{"formula": "AuSb3O6", "sg": "P2/m, no. 10", "case": "under an applied pressure of 5 GPa", "xc": "r2SCAN", "me* [m_0]": 0.92}
{"formula": "Na2TlNbO4", "sg": "I-42m, no. 121", "case": "(110) biaxial strain, ε = +2%", "xc": "PBEsol", "me* [m_0]": 0.65}